Computed values

r²SCAN predicts that Cs2NaRuOF5 [I4mm] has a mean electron mass of 31.00 electron masses.
r²SCAN gives Sr2ZnPdO5 [Cmc21] a mean electron mass of 1.20 electron masses.
r²SCAN predicts that Ba9La3Mg5Nb7O36 [Pmm2] has a mean electron mass of 1.40 electron masses.
r²SCAN gives LaCuO3 [P21/c] a mean electron mass of 11.00 electron masses.